DFT results

antiperovskite Mg3SbN by derived from diffusion Monte Carlo on cohesion (with LDA's fixed nodes) and from the RPA on formation and cohesion (on r²SCAN's orbitals) -> amount by which the random phase approximation underestimates the cohesive energy 0.00 eV atom⁻¹
Mg2SrSb2 in No. 164 by derived from diffusion Monte Carlo on cohesion (with LDA's fixed nodes) and from the RPA on formation and cohesion (on r²SCAN's orbitals) -> amount by which the random phase approximation underestimates the cohesive energy 0.02 eV atom⁻¹
SrCa2N2 in P-3m1 by derived from diffusion Monte Carlo on cohesion (with LDA's fixed nodes) and from the RPA on formation and cohesion (on r²SCAN's orbitals) -> amount by which the random phase approximation underestimates the cohesive energy 0.20 eV atom⁻¹
body-centered tetragonal Li3BN2 by derived from diffusion Monte Carlo on cohesion (with LDA's fixed nodes) and from the RPA on formation and cohesion (on r²SCAN's orbitals) -> amount by which the random phase approximation underestimates the cohesive energy 0.20 eV atom⁻¹
Sr2OI2 in No. 72 by derived from diffusion Monte Carlo on cohesion (with LDA's fixed nodes) and from the RPA on formation and cohesion (on r²SCAN's orbitals) -> amount by which the random phase approximation underestimates the cohesive energy 0.18 eV atom⁻¹
Ba2SiSe4 in No. 11 by derived from diffusion Monte Carlo on cohesion (with LDA's fixed nodes) and from the RPA on formation and cohesion (on r²SCAN's orbitals) -> amount by which the random phase approximation underestimates the cohesive energy 0.20 eV atom⁻¹
CaSr3O4 in No. 221 by derived from diffusion Monte Carlo on cohesion (with LDA's fixed nodes) and from the RPA on formation and cohesion (on r²SCAN's orbitals) -> amount by which the random phase approximation underestimates the cohesive energy 0.15 eV atom⁻¹
C6H6O8N4 in No. 14 by derived from diffusion Monte Carlo on cohesion (with LDA's fixed nodes) and from the RPA on formation and cohesion (on r²SCAN's orbitals) -> amount by which the random phase approximation underestimates the cohesive energy 0.25 eV atom⁻¹
C6H14N4 in No. 15 by derived from diffusion Monte Carlo on cohesion (with LDA's fixed nodes) and from the RPA on formation and cohesion (on r²SCAN's orbitals) -> amount by which the random phase approximation underestimates the cohesive energy 0.20 eV atom⁻¹
2H-AlN by derived from diffusion Monte Carlo on cohesion (with LDA's fixed nodes) and from the RPA on formation and cohesion (on r²SCAN's orbitals) -> amount by which the random phase approximation underestimates the cohesive energy 0.22 eV atom⁻¹
AlBaBO4 in No. 8 by derived from diffusion Monte Carlo on cohesion (with LDA's fixed nodes) and from the RPA on formation and cohesion (on r²SCAN's orbitals) -> amount by which the random phase approximation underestimates the cohesive energy 0.24 eV atom⁻¹
AsSe2 in No. 5 by derived from diffusion Monte Carlo on cohesion (with LDA's fixed nodes) and from the RPA on formation and cohesion (on r²SCAN's orbitals) -> amount by which the random phase approximation underestimates the cohesive energy 0.05 eV atom⁻¹
zinc blende AlSb by derived from diffusion Monte Carlo on cohesion (with LDA's fixed nodes) and from the RPA on formation and cohesion (on r²SCAN's orbitals) -> amount by which the random phase approximation underestimates the cohesive energy 0.05 eV atom⁻¹
NaSbTe2 in No. 166 by derived from diffusion Monte Carlo on cohesion (with LDA's fixed nodes) and from the RPA on formation and cohesion (on r²SCAN's orbitals) -> amount by which the random phase approximation underestimates the cohesive energy 0.01 eV atom⁻¹
Ba4N2HBr in R-3m by derived from diffusion Monte Carlo on cohesion (with LDA's fixed nodes) and from the RPA on formation and cohesion (on r²SCAN's orbitals) -> amount by which the random phase approximation underestimates the cohesive energy 0.17 eV atom⁻¹
MgAl2SiN4 in I-42m by derived from diffusion Monte Carlo on cohesion (with LDA's fixed nodes) and from the RPA on formation and cohesion (on r²SCAN's orbitals) -> amount by which the random phase approximation underestimates the cohesive energy 0.20 eV atom⁻¹
tetragonal Na3PS4 by derived from diffusion Monte Carlo on cohesion (with LDA's fixed nodes) and from the RPA on formation and cohesion (on r²SCAN's orbitals) -> amount by which the random phase approximation underestimates the cohesive energy 0.08 eV atom⁻¹
orthorhombic Sb2Se3 in No. 62 by derived from diffusion Monte Carlo on cohesion (with LDA's fixed nodes) and from the RPA on formation and cohesion (on r²SCAN's orbitals) -> amount by which the random phase approximation underestimates the cohesive energy 0.01 eV atom⁻¹
SiP4Se8 in No. 216 by derived from diffusion Monte Carlo on cohesion (with LDA's fixed nodes) and from the RPA on formation and cohesion (on r²SCAN's orbitals) -> amount by which the random phase approximation underestimates the cohesive energy 0.04 eV atom⁻¹
Na3BeH5 in I4/mcm by derived from diffusion Monte Carlo on cohesion (with LDA's fixed nodes) and from the RPA on formation and cohesion (on r²SCAN's orbitals) -> amount by which the random phase approximation underestimates the cohesive energy 0.06 eV atom⁻¹
Mg2CaP2 in No. 164 by derived from diffusion Monte Carlo on cohesion (with LDA's fixed nodes) and from the RPA on formation and cohesion (on r²SCAN's orbitals) -> amount by which the random phase approximation underestimates the cohesive energy 0.12 eV atom⁻¹
S in No. 154 by derived from diffusion Monte Carlo on cohesion (with LDA's fixed nodes) and from the RPA on formation and cohesion (on r²SCAN's orbitals) -> amount by which the random phase approximation underestimates the cohesive energy 0.09 eV atom⁻¹
SbI3Br2Cl6 in P-1 by derived from diffusion Monte Carlo on cohesion (with LDA's fixed nodes) and from the RPA on formation and cohesion (on r²SCAN's orbitals) -> amount by which the random phase approximation underestimates the cohesive energy 0.20 eV atom⁻¹
NaCl in P63/mmc by derived from diffusion Monte Carlo on cohesion (with LDA's fixed nodes) and from the RPA on formation and cohesion (on r²SCAN's orbitals) -> amount by which the random phase approximation underestimates the cohesive energy 0.13 eV atom⁻¹